SCAN run on K3RbMg4Bi4 in I4mm finished: formation energy from the elements = -0.56 eV per atom
r²SCAN run on OsSb4 in C222_1 (remark: doubtful) finished: static relative permittivity = 35.4